DFT results

| formula | case | method | remark | result |
|---|---|---|---|---|
| the aqueous cleavage of the Ge-Ge bond of GeH(OH)2-GeH3 (a cluster model of germanium) by NH2O⁻ | 3 further explicit waters, etchant at 1 mol/L, associative path | r²SCAN-D4/SMD//B3LYP-D4 | this method missed its lab check; no saddle was found, so a constrained structure stands in for it | activation free energy from the separated reactants to the first transition state (Ge–O bond formation) at 25 °C 15.8 kJ/mol |
| H3O⁺-assisted cleavage of the Si–N bond of Si(NH2)F2-N(SiH3)2 (a Si3N4 model cluster) by H3PO4 in water | 1 M pre-complexed etchant, +3 explicit H2O, associative route | ωB97M-V/C-PCM//B3LYP-D4 | this method missed its lab check; no saddle was found, so a constrained structure stands in for it | activation free energy from the separated reactants to the first transition state (Si–O bond formation) at 25 °C 13.4 kJ/mol |